r2SCAN+rVV10 predicts that the etch step (*NH)SiF(CH3)2 + HF(g) → *NH2 + SiF2(CH3)2(g) (HF breaking the last Si-N back bond) on α-cristobalite SiO2(101) with 4.9 single silanols per nm² (1.63 nm² cell) has a zero-point energy term ΔZPE in the reaction barrier from the adsorbed state of -0.06 eV, a ΔE_ZPE of the transition state vs. separated reactants of 0.02 eV, a zero-point energy correction to the adsorption energy prior to reaction of 0.08 eV and a change in zero-point energy from isolated reactants to isolated products of 0.07 eV.

LDA on r2SCAN+rVV10 geometries predicts that a free-standing (100) film of 6 cation layers cut from non-polar orthorhombic (Pbcn) ZrO2 (indexed on a 5.0 × 5.6 × 5.2 Å cell, with 2 H2O taken up on each face per 29 Å² cell) (remark: the same calculation in r2SCAN+rVV10 missed its lab check; the Pbcn crystal isn't quite a minimum; the bare film is only metastable) has a binding energy per adsorbed H2O relative to the pristine film (negative for favorable binding) of -2.315 eV.

r2SCAN+rVV10 gives the band of the C-H stretch of CH3 bonded to Mo and Si (the higher in wavenumber of 2 such; 2 modes per cell) at the reacting site before the step Cl* + SiMe3* → SiMe3Cl (earlier: SiMe3Cl dissociates at its bond to Cl) on pristine Mo(110) (1.1 nm² cell) (remark: not checked against measurements) an infrared intensity I_⊥ (per cell, field perpendicular to the surface plane) of 5.9 km/mol.

PBEsol on HSE06 geometries predicts that the F_O-P_Si complex in zircon-type HfSiO4 (charge +1, spin 1/2, about Cs symmetry, nucleus: Hf with 7 O at 2.09 to 2.26 Å and 1 F at 2.22 Å, 3.52 Å from the atom with the most spin) (remark: this charge is never the stable one; the isotropic part lacks core polarization) has a ¹⁷⁷Hf Fermi contact hyperfine interaction of 17.6 MHz and a ¹⁷⁷Hf anisotropic hyperfine parameter b (A∥ = a + 2b) of 1.79 MHz.

DD-r2SCAN predicts that the B_Si-V_N complex in sinoite (Si2N2O) (in its lowest form at each charge) (remark: not checked against measurements) has a lowest eigenvalue of the elastic dipole tensor in charge state 0 (positive for lattice expansion) of -24.6 eV, an intermediate eigenvalue of the elastic dipole tensor in charge state 0 (positive for lattice expansion) of -9.0 eV and an elastic dipole tensor, max. principal value (q = 0, > 0 for expansion) of 3.1 eV.

ωB97M-V/SMD//B3LYP-D4 predicts that aqueous-phase scission of the Si-N linkage of the cluster Si(NH2)(OH)2-N(SiH3)2 (model for Si3N4) by HO2⁻, keeping the anion's O-O bond unbroken (3 further explicit waters, etchant at 1 mol/L, associative path) (remark: this method missed its lab check; in ωB97M-V/SMD it lies below a neighboring minimum, so is no barrier from that side) has a free energy of the H-transfer transition state TS4 relative to the isolated reactants at 25 °C of 36.3 kJ/mol.

r2SCAN on PBEsol geometries gives randomly distributed Pd_Ta substitutional defects in Ta (Im-3m) (3.0 per 100 lattice sites) a Fermi-level DOS per atom of 1.1 states/(eV atom).

r2SCAN+rVV10 gives the (11-20) face of 4H-SiC, initially bare, after uptake of 3.7 Br per square nanometre (1.07 nm² cell) a no. of broken back bonds (whole cell) of 0.

rev-vdW-DF2 predicts that the elementary step MoI2* + * → MoI* + I* on Mo5Si3(110) with Si termination (remark: this method missed its lab check; the barrier may be too low, as DFT didn't follow the whole path) has an energy barrier for the surface reaction from the adsorbed initial state of 1.50 eV.

hybrid DFT (HSE06) predicts that near-interfacial O_i defect in an a-ZrO2/a-Al2O3 stack (1.5 Å into the amorphous Al2O3 from interface 1, bonded to 1 Al + 3 Zr at charge +2, bonded to 3 Al + 1 Zr at charge -2) (remark: one site in one model; a metastable level; the glass itself may hold the carrier; includes a wider rearrangement of the stack; not converged with the cell's size; this method missed its lab check; includes rebonding) has a vertical charge transition level above the VBM of amorphous ZrO2 (charge -1 → -2) of 3.38 eV, a Franck-Condon shift in the final state of the -1 → -2 charge transition of 2.77 eV and a configuration coordinate displacement ΔQ for the -1/-2 transition of 13.6 amu^½ Å.

ωB97M-V//ωB97X-D3(BJ) gives the gas-phase dissociative electron attachment e⁻ + P(NEtMe)2(OH) → P(NEtMe)(OH) + NEtMe⁻ (remark: not checked against measurements) a thermochemical reaction threshold ΔE(0 K) of 2.51 eV.

DFT (PBEsol) predicts that a single Mo atom adsorbed on Ag(111) at a biaxial strain of −1.5% (remark: the same calculation in r2SCAN+rVV10 missed its lab check on metal adatoms) has an energy change on adsorbing an isolated atom on the surface (negative if bound) of -2.219 eV.

DFT (PBEsol) gives boundary diffusion of Ru along the Σ5 (001) TGB in face-centered cubic Rh (remark: the same calculation in r2SCAN missed its lab check) an E_a along [-130], with any defect formation energy included of 2.27 eV.

DFT (r2SCAN) predicts that an In atom (bonded to 6 O; 3.71 Å from the defect) at interstitial H (charge -1; as H on metal; nearest metals In at 1.8 Å, In at 2.1 Å, In at 2.4 Å, Zn at 3.0 Å and Zn at 3.1 Å) in a-InZnO (In:Zn = 2:1) (remark: such values missed their lab check, which had only other elements; a learned potential made the glass; usually not the lowest form at this charge) has a quadrupole coupling constant C_Q of ¹¹⁵In of 277 MHz and a quadrupolar asymmetry of 0.60.

HISS predicts that a Si vacancy near the interface of HfSiO4 on Si(001) (4.6 Å into the Si from interface 1, the upper (001) face of Si against HfSiO4, at a site bonded to 4 Si) (remark: one site in one model; one charge is only metastable; a nearby site is lower; a lower state of another sort isn't counted; not converged with the cell's size; the same calculation in HSE06 missed its lab check) has a Fermi energy relative to the Si VBM at which charge states +2 and +1 are equally stable of -0.07 eV.

hybrid DFT (HSE06) predicts that Al on Ge's site in rutile GeO2 (P42/mnm) (net spin 1 μB at charge 0 and 0 μB at charge -1) has a trap level E_t − E_v (-/0) of 0.24 eV and a trap depth E_c − E_t (-/0) of 3.53 eV.

DFT-LDA predicts that (Ga, La) co-doped layered hexagonal AlN with 12.5% Ga and 12.5% La on the cation sites, layers held flat (stress-free, one quasi-random Al36Ga6La6N48 cell) (remark: not checked against measurements) has a total energy relative to the wurtzite structure of 271.5 meV per formula unit.

ωB97M-V/SMD//B3LYP-D4 gives the second transition state in the aqueous cleavage of the Si-O bond of Si(OH)3-OSO2OH (a cluster model of SiO2 in sulfuric acid) by H3PO4 with H3O⁺ (3 further explicit waters, etchant at 1 mol/L, its parts already together, associative path; at this point: H transfer) a Si-O WBO (bond to leaving group) of 0.60, a net atomic charge of the silicon centre from intrinsic atomic orbitals of 1.89 e and an IAO atomic charge on the departing O atom of -0.96 e.

rev-vdW-DF2 gives the reaction Al(CH3CH(CH2)CH3)3* → Al(CH3CH(CH2)CH3)2* + CH3CH(CH2)CH3* on Al/Sc-terminated Al3Sc(111) precovered with 2.0 acac per nm² (2.03 nm² cell, acac: acetylacetonate) (remark: this method missed its lab check on clean surfaces' barriers; the layer rearranges into a higher form than its reference, and a lower one may exist) an energy barrier for the surface reaction from the adsorbed initial state of 0.39 eV and a transition-state energy referenced to the vapour-phase reactant of -0.56 eV.

HSE06 on r2SCAN geometries predicts that an In atom (bonded to 5 O; to 6 O without the defect; 2.28 Å from the defect) at an O vacancy (charge +2; the missing O was bonded to 2 In and 1 Zn; nearest metals In at 2.3 Å, Zn at 2.6 Å, Zn at 2.8 Å, In at 2.9 Å and Zn at 3.2 Å) in amorphous InGaZnO_x (In/Ga/Zn molar ratio 2/1/2) (remark: such values missed their lab check, which had only other elements; a learned potential made the glass) has a quadrupole coupling constant C_Q of ¹¹⁵In of 260 MHz.

ωB97M-V//r2SCAN+rVV10 predicts that the reaction AsCl3(g) → AsCl2* + Cl* (dissociative adsorption) at neighbouring atoms of two dimers in one row (bare Si and bare Si) on otherwise H-covered Si(001)-2×1 (2.36 nm² cell) (remark: not checked against measurements) has an energy of adsorption before reaction, with negative values for bound states of -0.80 eV and a reaction energy relative to the separated reactants of -3.85 eV.

DFT (r2SCAN) predicts that an O atom (bonded to 3 Ga; 3.17 Å from the defect) at an O vacancy holding one H (charge -1; as H on metal; the missing O was bonded to 3 Ga; nearest metals Ga at 1.6 Å, Ga at 1.9 Å, Ga at 2.1 Å, Ga at 3.2 Å and Ga at 3.4 Å) in amorphous Ga2O3 (remark: such values missed their lab check; a learned potential made the glass; metals trap two of the electrons) has a ¹⁷O C_Q of 2.09 MHz and a quadrupolar asymmetry of 0.47.

DFT (r2SCAN) predicts that an In atom (bonded to 6 O; 2.81 Å from the defect) at interstitial H (charge -1; as a hydroxyl; nearest metals Ga at 2.4 Å, Zn at 2.5 Å, In at 2.6 Å, In at 2.8 Å and In at 2.9 Å) in amorphous In-Ga-Zn oxide (In:Ga:Zn = 3:1:1) (remark: such values missed their lab check, which had only other elements; a learned potential made the glass; it may ionize in a larger cell; metals trap two of the electrons, and in HSE06 such forms are almost never as stable as charge +1; includes a lasting rearrangement of the glass) has a quadrupole coupling constant C_Q of ¹¹⁵In of -210 MHz and a quadrupolar asymmetry of 0.67.

hybrid DFT (HSE06) gives the Lu_Hf-Sn_Hf complex in baddeleyite-type HfO2 (charge +1, spin 1, about C1 symmetry, nucleus: Lu with 7 O at 2.19 to 2.38 Å, part of the defect, 2.23 Å from the atom with the most spin) (remark: the isotropic part lacks core polarization) an isotropic ¹⁷⁵Lu hyperfine coupling a of 5.19 MHz and an anisotropic ¹⁷⁵Lu hyperfine constant b (A∥ = a + 2b) of 6.93 MHz.

r2SCAN+rVV10 on rescaled r2SCAN geometries gives B bound to the C vacancy in V2AlC (P63/mmc) (B next to 6 V) (remark: not checked against measurements) an interstitial B–vacancy binding energy without zero-point correction (positive = attractive) of 3.72 eV and an E_b(B–vacancy) for interstitial B (positive = bound, incl. r²SCAN ZPE) of 3.68 eV.

hybrid DFT (HSE06) gives a Si dangling bond (backed by three O) with added SH near the interface of SiO2 on Si0.5Ge0.5(001) strained to Si (3.2 Å into the amorphous SiO2 from interface 2) (remark: one site in one model; its depth differs with its charge) a net spin moment, q = 0 of 0.00 Bohr magnetons.

DFT (r2SCAN) gives the Ag_Hf defect in HfZrO4 (Pc) (net spin 0 μB at charge -1 and 1 μB at charge -2) (remark: the host also self-traps holes; such energies were too low in their lab check) a vertical optical emission energy, defect to valence band, charge -2 before capture of 0.49 eV and a vertical photoionisation energy for hole release from charge state -1 of 2.26 eV.

LC-ωPBE-D3(BJ)/SMD//B3LYP-D4 gives the Si–Si oxidation reaction between the HO2⁻ anion and the SiH2(SiH3)–SiH3 molecular cluster model of silicon in water (1 further explicit water, etchant at 1 mol/L, multistep oxidation) (remark: this method missed its lab check; with so few waters the separated reactants lie too high, so the etchant seems too reactive) a free energy of the pre-reaction complex with respect to the isolated reactants at 25 °C of 29.8 kJ/mol, a ΔG of TS1 for Si-O bond formation at 25 °C with respect to the separate reactants of 33.2 kJ/mol, a Gibbs free energy of the intermediate (bond intact) relative to the separated reactants at 25 °C of 16.9 kJ/mol, a free energy of the second transition state (formation of the Si-O bond with cleavage of the Si-Si and O-O bonds) with respect to the isolated reactants at 25 °C of 60.7 kJ/mol and a free energy of the product complex with respect to the isolated reactants at 25 °C of -486.4 kJ/mol.

DD-r2SCAN predicts that the Ni_La defect in hexagonal La2O3 (net spin 5 μB at charge +2 and 4 μB at charge +1) (remark: the same atoms are lower as another defect; the spin is unsure; the host also self-traps holes; such values missed their lab check) has a vertical optical emission energy, defect to valence band, charge +1 before capture of 0.08 eV and a vertical photoionisation energy for hole release from charge state +2 of 2.47 eV.

PBEsol on rescaled r2SCAN geometries gives an unsupported Ø 0.63 nm nanowire with [100] axial orientation, made of Pt2Si (I4/mmm) (8 atoms per repeat, as Pt5Si3) (remark: this method missed its lab check on elements' work functions; partly reconstructed from the ideal cut; counted from a Fermi level inside its gap) a workfunction ϕ of 5.14 eV.

CCSD(T) with measured sublimation enthalpies predicts that the PtF6/HCHO process for Pt, PtF6(g) + 3 HCHO(g) → Pt(s) + 3 CO(g) + 6 HF(g) has a reaction enthalpy at 298 K of -11.59 eV.

ωB97M-V/SMD//B3LYP-D4 predicts that transition state 3 in the aqueous-phase Zr–O scission of the ZrO2 model cluster Zr(OH)3-OZr(OH)3 by H3PO4 (1 further explicit water, etchant at 1 mol/L, a path on which the metal first binds the new group; at this point: Zr-O forms) has a Zr-O WBO (bond to leaving group) of 0.51, a net atomic charge of the zirconium centre from intrinsic atomic orbitals of 1.81 e, an IAO atomic charge on the departing O atom of -0.79 e and a Wiberg bond index of the forming Zr–O bond of 0.06.